{"compound": "NaBiSe2", "space_group": "C2/c, monoclinic", "method": "r²SCAN", "density [g/cm³]": 5.92, "energy above competing phases [meV/atom]": 29, "cohesive energy [eV/atom]": 2.93, "measured": "NaBiSe2 (NaCl type, disordered cations, Fm-3m): density = 6.4 g/cm³ (powder, pycnometer)"}
{"compound": "AgI2", "space_group": "R-3m, rhombohedral", "method": "HSE06", "theoretical band gap [eV]": 1.06}
{"compound": "silver hexafluorogermanate", "space_group": "P-31m, trigonal", "method": "r2SCAN+D4", "formation energy [eV per atom]": -2.06}
{"compound": "Si2N3H", "space_group": "Cmc21", "method": "G0W0@r2SCAN (without spin-orbit coupling, for such light atoms)", "theoretical least direct gap by G0W0 with spin-orbit coupling [eV]": 7.61, "theoretical excess of the least direct gap over the band gap by G0W0 with spin-orbit coupling [eV]": 0.16}